tetragonal BaMnPdAs2 (I-4m2) | DFT-r2SCAN | net magnetic moment μ 0.00 μB/atom
tetragonal VPd14Ga (P4/mmm) | DFT-r2SCAN | net magnetic moment μ 0.05 μB/atom
orthorhombic Na2PuAgSb2 (Pmc2_1) | r2SCAN+rVV10 | net magnetic moment μ 0.00 μB/atom
monoclinic Cu2CoCl5 (Cm) | r2SCAN+U+rVV10 | net magnetic moment μ 0.00 μB/atom
cubic Cs2NaRuF6 (Fm-3m) | DFT-r2SCAN | net magnetic moment μ 0.00 μB/atom
monoclinic Na2Pb3PuSe6 (C2/m) | r2SCAN+rVV10 | net magnetic moment μ 0.00 μB/atom
Fe6GeSi (P4/mmm) | DFT-r2SCAN | net magnetic moment μ 1.78 μB/atom
orthorhombic BaLaMnSe3 (Cmcm) | r2SCAN+rVV10 | net magnetic moment μ 0.67 μB/atom
monoclinic Na2TlPuBr8 (P2/m) | r2SCAN+U | net magnetic moment μ 0.00 μB/atom
PbAuCl6 (C2/m) | r2SCAN+rVV10 | net magnetic moment μ 0.00 μB/atom
rhombohedral K3CeCl6 (R-3) | r2SCAN+U | net magnetic moment μ 0.10 μB/atom
cubic Cs2SrTiCl6 (Fm-3m) | r2SCAN+U+rVV10 | net magnetic moment μ 0.00 μB/atom
triclinic Mn12O7F17 (P1) | r2SCAN+U | net magnetic moment μ 0.00 μB/atom
double perovskite LiLa2RuO6 | DFT-r2SCAN | net magnetic moment μ 0.00 μB/atom
monoclinic Rb2SrPuO4 (P2/m) | DFT-r2SCAN | net magnetic moment μ 0.00 μB/atom
monoclinic BaYbFe4O7 (P2_1) | r2SCAN+U | net magnetic moment μ 0.00 μB/atom
orthorhombic TaCo4B2 (Cmmm) | DFT-r2SCAN | net magnetic moment μ 0.78 μB/atom
monoclinic Tl2Mn2TiTe6 (C2/m) | r2SCAN+rVV10 | net magnetic moment μ 0.74 μB/atom
hexagonal La6RuBi2 (P-62m) | r2SCAN+rVV10 | net magnetic moment μ 0.27 μB/atom
hexagonal Nb2Fe3Ru (P6_3/mmc) | DFT-r2SCAN | net magnetic moment μ 0.00 μB/atom
Sr8Ga2Ge (C2/m) | DFT-r2SCAN | net magnetic moment μ 0.18 μB/atom
Mn4(PO4)3 (P-1) | r2SCAN+U | net magnetic moment μ 0.00 μB/atom
orthorhombic Ba5Ca7 (Pmm2) | DFT-r2SCAN | net magnetic moment μ 0.01 μB/atom
ZnMn3O7 (R-3) | r2SCAN+U | net magnetic moment μ 0.82 μB/atom
tetragonal Ni3RhGa4 (I4/mmm) | DFT-r2SCAN | net magnetic moment μ 0.00 μB/atom
CaPaV2O8 (I-4m2) | DFT-r2SCAN | net magnetic moment μ 0.08 μB/atom
tetragonal CoRh2Zn (P4/mmm) | DFT-r2SCAN | net magnetic moment μ 0.96 μB/atom
cubic Cs4PaU3O12 (Im-3m) | r2SCAN+U | net magnetic moment μ 0.00 μB/atom
monoclinic Eu2SiTe2S2 (P2_1/m) | r2SCAN+rVV10 | net magnetic moment μ 2.00 μB/atom
NbFe2Ni8 (C2/m) | DFT-r2SCAN | net magnetic moment μ 0.87 μB/atom
triclinic MgTi2O4 (P1) | r2SCAN+U | net magnetic moment μ 0.29 μB/atom
monoclinic Na2MgUS4 (P2/m) | DFT-r2SCAN | net magnetic moment μ 0.25 μB/atom